Q: What does optB88-vdW//rev-vdW-DF2 give for MoO2(C2H4)Cl adsorbed on Mo(110) (remark: the same calculation in rev-vdW-DF2 missed its lab check)?
A: The formation energy with Mo(s), CH₄(g), HCl(g), H₂O(g) and H₂(g) as reference species is -3.14 eV.

Q: What does HSE06 give for O vacancy in amorphous Al₂O₃ stack with W(110) electrodes (in a-Al₂O₃, 7.2 Å from the outermost atomic plane of the electrode at interface 1, coordinated by 3 Al, 8.8×10¹³ cm⁻²) (remark: one site in one model; not checked against measurements)?
A: The E_f at the electrode's E_F (O₂ molecule reference) is 6.33 eV and the E_scav(O), this site → interstitial in the electrode interior (negative = exothermic) is 7.04 eV.

Q: What does CCSD(T)//ωB97X-D3(BJ) give for the gas-phase reaction H2O + Si(OCH3)(OSiH3)3 → CH3OH + Si(OH)(OSiH3)3 (second reactant: a molecular model of a methoxy group; surface modeled: silica) (remark: not checked against measurements)?
A: The enthalpy of reaction at 298 K is 6.0 kJ/mol.

Task: estimate the HSE06 on r2SCAN+rVV10 geometries result for zinc- and oxygen-doped cubic rocksalt AlN (8.33% of cation sites and 8.33% of anion sites, respectively) (zero stress, one Al₄₄Zn₄N₄₄O₄ special quasirandom structure (SQS)) (remark: this method missed its lab check).
Answer: computed E_g (counting any defect levels) 5.68 eV

Task: estimate the r2SCAN on r2SCAN+rVV10 geometries result for intact adsorbed NH3 on α-cristobalite SiO2(101) with 4.9 single silanols per nm² (coverage 0.61 per nm²).
Answer: ΔVL on adsorption with respect to the adsorbate-free substrate -0.37 eV

Q: What does r2SCAN+rVV10 give for anatase TiO2 with 1 Pb for Ti and 2 F for O in 8 formula units (lowest arrangement found, stress-free, space group P-42m) (remark: not checked against measurements)?
A: The O weight at the valence band maximum (VBM) is 0.79, the Pb weight at the valence band maximum (VBM) is 0.14, the Ti weight at the valence band maximum (VBM) is 0.05 and the Ti character of the CBM is 0.98.

Q: What does r2SCAN with HSE06 band edges + a polaron self-interaction correction give for the point defect Gd_Sn in rutile stannic oxide [P4₂/mnm] (remark: this method missed its lab check on levels)?
A: The E_ZPL (electron capture, initial charge 0) is 1.97 eV, the reorganisation energy λ for electron capture by a centre of charge 0 is 1.06 eV, the mean energy of the phonons coupled to electron capture by a center of charge 0 is 49 meV, the lower bound on the HR factor for electron capture at charge 0 is 21.8, the classical activation energy for non-radiative electron capture by a centre of charge 0 is 0.19 eV and the FWHM at 300 K of the luminescence from electron capture by a centre of charge 0 is 0.63 eV.

Task: estimate the TASK result for the H interstitial at the a-SiO₂/a-InGaZnO₄ interface, structural model 2 (3.1 Å from interface 1 in a-InGaZnO₄, bonded to 1 O for q = +1 and to 1 Zn for q = -1) (remark: one site in one model; one charge is only metastable; the glass itself may hold the carrier; its depth differs with its charge; the same calculation in HSE06 missed its lab check).
Answer: ε(+1/-1) − E_VBM, a-InGaZnO₄ 2.65 eV